Simulation summary

Q: What does r2SCAN-D4//ωB97X-D3(BJ) give for the gas-phase protolysis Ir(C2H4)2Cp + HI → Ir(C2H4)2I + CpH (remark: the same calculation in ωB97M-V missed its lab check on transition metals' reaction enthalpies)?
A: The heat of reaction ΔH at 298 K is 82.9 kJ/mol.

Task: estimate the rev-vdW-DF2 result for the reaction cyclo[CCHCH2CH2CHCHCHCH]* → cyclo[CCHCH2CHCHCHCHCH]* + H* on Si-terminated IrSi(011) (axes b < a < c).
Answer: C-H bond length in the transition state (breaking bond) 1.48 Å, rigid-slab imaginary frequency at the first-order saddle point, given as a positive number 708 cm⁻¹, net charge on the adsorbate at the saddle point (Bader partitioning) -1.07 e and E_ZPE(TS) − E_ZPE(IS) -0.20 eV

Q: What does ωB97M-V//ωB97X-D3(BJ) give for gaseous GeCl2(NH3) (name: amminedichlorogermanium)?
A: The E(cation//cation) − E(cation//neutral) is -0.62 eV.

Q: What does DD-PBE0 + transition-state theory with r2SCAN prefactors give for amorphous indium gallium oxide (In:Ga = 1:5 in atomic ratio) with interstitial hydrogen (average over samples) (remark: a learned potential made the glass; the activation energy is too high, to judge by measurements)?
A: The Ea from an Arrhenius fit of the defect diffusivity over 100–400 °C, charge state +1 is 1.40 eV.

Task: estimate the ωB97M-V//ωB97X-D3(BJ) result for the product complex of the gas-phase protolysis CoCp(CO)2 + HCOOH → Co(HCOO)(CO)2 + CpH (spin-zero state) (remark: not checked against measurements).
Answer: ΔH_298 with respect to the isolated reactants 52.2 kJ/mol

Q: What does LC-ωPBE-D3(BJ)/SMD//B3LYP-D4 with no outer waters give for the aqueous conversion of [FeCl2(OH)(H2O)2] (distorted trigonal bipyramidal, sextet) to [FeCl2(OH)(H2O)3] (octahedral, sextet) (stoichiometry completed with H₂O(l)) (remark: not checked against measurements)?
A: The standard Gibbs energy change at 25 °C is 10.8 kJ/mol.

Task: estimate the r2SCAN on r2SCAN+rVV10 geometries result for Hf in place of Zr at the 180° domain wall on (010) in polar orthorhombic (Pca21) Hf0.5Zr0.5O2 (with the tetragonal pattern kept and the polar layers in register, cations ordered in planes that alternate along c, charge 0, defect at (0.5, 0, 0.5) of the non-polar parent's cell, one defect per 53 Å² of wall, wall moving with oxygen staying in its cation tetrahedron) (remark: not checked against measurements).
Answer: activation energy for the domain wall to step through the defect (easier direction) 0.182 eV, energy barrier for the DW to step through the point defect, hard direction of motion 0.209 eV, overall barrier to wall passage through the defect, lower-barrier direction 0.210 eV, overall activation energy for the domain wall to cross the defect, harder direction 0.210 eV and domain-wall motion barrier without the defect, for the same wall area 0.158 eV

Q: What does r2SCAN on r2SCAN+rVV10 geometries give for an O atom (bonded to C and Hf; one of 2 alike) of intact adsorbed Hf(OMe)4 on Mo(110), with half a layer of O in threefold hollows (2×1) (coverage 0.89 per nm²)?
A: The Bader charge on O in the ground state is -1.21 e and the full span of initial-state O 1s XPS shifts within the set of like atoms (highest − lowest) is 0.11 eV.

Task: estimate the r2SCAN result for an O atom (bonded to 3 Ga; 3.57 Å from the defect) at interstitial H (charge -1; as a hydroxyl; nearest metals Ga at 2.4 Å, Ga at 2.5 Å, Ga at 2.5 Å, Ga at 2.6 Å and Ga at 2.7 Å) in a-Ga₂O₃ (remark: not checked against measurements; a learned potential made the glass; metals trap two of the electrons, and in HSE06 such forms are almost never as stable as charge +1; includes a lasting rearrangement of the glass; without the cell's charged background, about 0.2 eV higher per unit of positive charge; with the core hole its sign may differ).
Answer: initial-state O 1s core-level shift (CLS) from the mean O binding energy in the defect-free film 0.08 eV and initial-state chemical shift of the O 1s XPS binding energy from the same atom's defect-free value -0.18 eV

Q: What does ωB97M-V/C-PCM//B3LYP-D4 give for Ge-Si bond breaking by HF(aq) in SiGe modeled as a Ge(SiH₃)₂(OH)-SiH₃ cluster (3 extra explicit H2O, [etchant] = 1 M, direct route, no adduct) (remark: this method missed its lab check; the change with temperature is unreliable; ωB97M-V's barriers for Ge and SiGe are far above those from measured etch rates)?
A: The base-10 logarithm of the per-bond Eyring rate in s⁻¹ at 80 °C and an etchant concentration of 1 mol L⁻¹ is -13.3.

Task: estimate the ωB97M-V//ωB97X-D3(BJ) result for the gas-phase dissociation SnH3(tBu)⁻ → SnH2(tBu)⁻ + H (remark: not checked against measurements; the ion is at best metastable).
Answer: dissociation energy at 0 K 0.93 eV

Task: estimate the r2SCAN-D4//ωB97X-D3(BJ) result for the ionizing collision of an electron with a free SbF₂Br molecule producing SbF₂ + Br⁺ + 2e (remark: not checked against measurements).
Answer: 0 K thermochemical threshold energy 14.93 eV

Q: What does r2SCAN with HSE06 band edges give for a Niᵢ center in HfO₂ (Pca2₁) (remark: a lower state may be missing; less sure for a partly filled d or f shell; the host's gap may be too narrow)?
A: The charge-state transition level (3+/2+) referenced to the VBM is 1.08 eV, the charge-state transition level (3+/2+) under the CBM is 5.00 eV, the charge-state transition level (2+/+) referenced to the VBM is 2.61 eV, the charge-state transition level (2+/+) under the CBM is 3.47 eV, the charge-state transition level (+/0) referenced to the VBM is 3.93 eV and the charge-state transition level (+/0) under the CBM is 2.15 eV.

Q: What does PBE0-D4//rev-vdW-DF2 give for solid Zr2(C6H15NSi)2(NMe2)4 (C6H15NSi has SMILES CC(C)(C)[Si](C)(C)[N-2]) (2 formula units per primitive cell of the P21/c molecular crystal) (remark: the same calculation in rev-vdW-DF2 missed its lab check on differences between like compounds; melting and decomposition are ignored; this method overstates metal-organics' vapor pressures, on average over tenfold; a very soft mode may overstate the entropy and pressure)?
A: The log10 of the 25 °C saturation vapor pressure in Pa is -1.0, the log10 of the 100 °C saturation vapor pressure in Pa is 3.3, the log10 of the 150 °C saturation vapor pressure in Pa is 5.3, the log10 of the 200 °C saturation vapor pressure in Pa is 6.8 and the sublimation point at 1 Torr is 349 K.

Q: What does a mean-field microkinetic model on rev-vdW-DF2 (worse than guessing on published processes) give for thermal ALD of CoSi₂ on Si-terminated CoSi₂(111) using Co(Me-amd)2 followed by SiCl₄ and then H₂ (doses: 10 Pa for 2 s then 100 Pa for 10 s then 100 Pa for 10 s, with 5 s purges, Me-amd: N,N'-dimethylacetamidinate) (remark: this model missed its lab check; growth from the precursor alone may be false; the precursor already loosens a ligand as it lands; the model has no sink for the precursor's carbon, so any that stays limits growth; no growth of CoSi2, with solid C favoured; that may be false, as this functional puts deposition too far uphill; not yet steady)?
A: The net growth per cycle of cobalt at a deposition temperature of 200 °C is 0.013 atoms/nm² and the net growth per cycle of silicon at a deposition temperature of 200 °C is 0.00 atoms/nm².

Q: What does PBEsol give for rutile TiO₂ ((101) film clamped to the lattice of SnO2, space group Pc, the ideal rutile cell's axes) (remark: not checked against measurements; the cell is polar, so this may be a frozen ferroelectric's response; undoped rutile TiO2 comes out much too soft)?
A: The ionic polarization calculated from formal charges is 36.8 μC/cm².

Task: estimate the DD-PBE0 on HSE06 geometries result for In on Si's site next to interstitial Fe in diamond cubic Si (Fd-3m) (charge 0, spin 3/2, about C2v symmetry, nucleus: Si with 4 Si at 2.35 to 2.36 Å, 4.57 Å from the atom with the most spin, mean of 2 alike) (remark: the isotropic part lacks core polarization).
Answer: ²⁹Si a_iso -3.65 MHz and A_dip(²⁹Si) (A∥ = A_iso + 2A_dip) -0.37 MHz

Task: estimate the r2SCAN on r2SCAN+rVV10 geometries result for the reaction Si-O + NH3 → Si-NH2 + H-O of one molecule with one Si-O bond in P-doped amorphous SiO2 (PSG) with eight Si atoms for every P atom (simulation cell Si₃₂P₄O₇₄) (at the bond with the lowest-energy activated complex found) (remark: barely checked against measurements; the glass is a bond-switching model; probably about 0.2 eV too low, to judge by coupled cluster on molecules; a higher saddle may lie on the way).
Answer: Ea (from the molecule's lowest state next to the bond) 1.08 eV

Task: estimate the scalar-relativistic r2SCAN result for a two-atom system of uncharged Sb and Os in free space (Sb → Os (at rest), vs. E_lab, classical scattering on the repulsive part of V(r), lowest state found) (remark: not checked against measurements).
Answer: −(1/N)(dE/dx)_n at E = 164 eV 441 eV Å², −(1/N)(dE/dx)_n at E = 492 eV 869 eV Å², −(1/N)(dE/dx)_n at E = 1640 eV 1670 eV Å² and −(1/N)(dE/dx)_n at E = 4920 eV 2820 eV Å²

Q: What does r2SCAN+rVV10 give for H₂S adsorbed on AlN(101̄0) with one OH on each top Al and one H on each top N (intact molecule, surface coverage 1.08 nm^-2) (remark: not checked against measurements; the surface is metastable, as it has a lower form)?
A: The adsorption energy (negative if bound) is -0.39 eV.

Task: estimate the ωB97M-V/SMD//B3LYP-D4 result for the second transition state in the aqueous cleavage of the Si-C bond of SiF3-CH3 (a cluster model of a low-k organosilicate) by HF (4 further explicit waters, etchant at 1 mol/L, associative path; at this point: Si-O forms, Si-C breaks and 2 H transfers).
Answer: Si–C(leaving group) Wiberg bond index 0.43, intrinsic atomic orbital (IAO) charge on the Si center 2.04 e and IAO atomic charge on the departing C atom -0.86 e

Task: estimate the r2SCAN-D4//ωB97X-D3(BJ) result for the gas-phase reaction Si(CH3)3(OCH3) + Si(NH2)(OSiH3)3 → Si(CH3)3(NH2) + Si(OCH3)(OSiH3)3 (second reactant: a molecular model of an amino group on oxide; surface modeled: silicon oxynitride) (remark: not checked against measurements).
Answer: ΔH‡ (298 K, singlet path, vs. separated reactants) 76.6 kJ/mol

Q: What does rev-vdW-DF2 give for Ni(cyclo[CCHCHCHCH])(CH2CHCH2) adsorbed on Ni/Si-terminated NiSi(111)?
A: The q_Bader(ads) is -1.53 e, the ΔΦ_ads at an area of 1.16 nm² per adsorbate is -0.28 eV and the top harmonic vibrational frequency of the adsorbed species is 3129 cm⁻¹.

Task: estimate the HSE06 result for the (Vac_O–F_O) defect complex in theta-Al₂O₃ (lowest formation energy configuration for each q) (remark: not checked against measurements).
Answer: P_min (q = -1, EF at VBM), lowest principal value of the elastic dipole tensor Pij (P > 0 for expansion) -4.2 eV, middle of the three eigenvalues of the elastic dipole P, charge state q = -1, Fermi level pinned at the VBM, P > 0 for expansion 2.3 eV and P1 in the -1 charge state for EF = Ev (elastic dipole principal values ordered P1 ≥ P2 ≥ P3, positive for dilatation of the crystal) 12.8 eV

Task: estimate the r2SCAN result for an O atom (bonded to 2 In and 1 Zn; 3.02 Å from the defect) at an O vacancy holding two H (charge 0; as two H on metals; the missing O was bonded to 2 In and 1 Ga; nearest metals Ga at 1.8 Å, In at 2.1 Å, In at 2.4 Å, Ga at 3.4 Å and Zn at 3.5 Å) in amorphous phase of In-Ga-Zn-O with 3:1:2 cation stoichiometry (remark: not checked against measurements; a learned potential made the glass; with the core hole its sign may differ).
Answer: initial-state O 1s core-level shift (CLS) from the mean O binding energy in the defect-free film -0.36 eV and initial-state chemical shift of the O 1s XPS binding energy from the same atom's defect-free value -0.35 eV

Task: estimate the PBE0-D3(BJ)//ωB97X-D3(BJ) result for the VO⁺ + Cl + 2e⁻ channel in electron ionization of gaseous VOCl (remark: not checked against measurements).
Answer: 0 K thermochemical threshold energy 11.75 eV

Q: What does LAK on r2SCAN geometries give for an In atom (neighbours O at 2.19, 2.20, 2.21, 2.22, 2.24 and 2.33 Å; nearest metal Zn at 3.02 Å; 4.65 Å from the defect) at an O vacancy (charge +1; the missing O was bonded to 3 In and 1 Zn; nearest metals In at 2.2 Å, In at 2.2 Å, Zn at 2.7 Å, In at 2.8 Å and Zn at 3.7 Å) in amorphous phase of In-Ga-Zn-O with 10:1:1 cation stoichiometry (remark: not checked against measurements; a learned potential made the glass; the isotropic part lacks core polarization; this form is never the stable one in HSE06)?
A: The isotropic hyperfine parameter a for In-115 is 114 MHz, the principal hyperfine parameter Aii of ¹¹⁵In (smallest in magnitude) is 108 MHz, the second-strongest principal hyperfine coupling to the indium-115 nucleus is 109 MHz and the largest-magnitude eigenvalue of the In-115 hyperfine matrix is 126 MHz.

Task: estimate the DD-r2SCAN result for a Co_Ga center in ZnGaInO₄ (P2/m) (ordered cation arrangement, net magnetization 3 μB (q = +1), 4 μB (q = 0)) (remark: the spin is unsure; from an extrapolated curve; such barriers missed their lab check, and real ones can be far lower).
Answer: electron capture barrier from Marcus theory (initial charge state +1) 1.84 eV, classical barrier to hole trapping by the defect in charge state 0, from configuration-coordinate curves 0.01 eV and Marcus barrier height for hole trapping at the defect with charge 0 0.02 eV

Q: What does ωB97M-V//ωB97X-D3(BJ) give for gas-phase NH₃⁺ formation via e⁻ + GaH₂(NH₃) → GaH₂ + NH₃⁺ + 2e⁻ (remark: not checked against measurements)?
A: The 0 K thermochemical threshold energy is 10.78 eV.

Task: estimate the HSE06 on r2SCAN geometries result for Te-doped GaN (P63mc, 2.78% of N sites substituted, 1.2×10²¹ cm⁻³) (periodic dopants in the neutral charge state, lattice vectors of the r2SCAN-relaxed undoped host, spin-orbit effects omitted) (remark: not checked against measurements).
Answer: number of conduction-band electrons per donor 1 and calculated bandgap of the undoped material 3.199 eV

Task: estimate the B2GP-PLYP-D3(BJ)//ωB97X-D3(BJ) result for the gas-phase dissociative ionization e⁻ + InOF → InO⁺ (as loosely held pieces) + F + 2 e⁻ (remark: not checked against measurements).
Answer: 0 K thermochemical threshold energy 12.87 eV

Q: What does ωB97M-V/SMD//B3LYP-D4 with 12 explicit outer waters plus a DLPNO-CCSD(T) correction found without them give for the aqueous equilibrium [Ti(OH)3(H2O)3]⁺ ⇌ [Ti(OH)4(H2O)2] + H⁺ (remark: the same calculation in ωB97M-V/SMD missed its lab check; the method's mean absolute error on like measurements is 1.9 log units)?
A: The acidity constant pK_a at 25 °C is 8.8.